Calculated properties

Task: estimate the PBEsol result for wolframite indium orthotantalate (remark: doubtful: a reported test of magnetic order or of stability may not show what is said of it).
Answer: average bond length from In to its 8 closest atoms 2.438 Å